Calculated properties

At the r2SCAN+rVV10 level, Cs2TlInI6 (space group R-3) shows an energy of formation of -1.11 eV per atom.
According to r2SCAN meta-GGA, monoclinic CoTi6N3 (space group P21/m) has an energy of formation of -1.26 eV per atom.
At the r2SCAN meta-GGA level, eta-carbide Mo4Ni2C shows an energy of formation of -0.10 eV per atom.
At the r2SCAN+U level, MgNiAu2O6 (space group C2/c) shows an energy of formation of -0.85 eV per atom.
At the r2SCAN+rVV10 level, monoclinic C16H12N2O (space group P21) shows an energy of formation of -0.04 eV per atom.
According to r2SCAN+rVV10, CsKGeSe2S (space group C2/m) has an energy of formation of -1.07 eV per atom.
According to r2SCAN meta-GGA, monoclinic LaYb4O(BO3)3 (space group Cm) has an energy of formation of -3.13 eV per atom.
According to r2SCAN meta-GGA, monoclinic Ba2RuO2Se2 (space group C2/m) has an energy of formation of -1.90 eV per atom.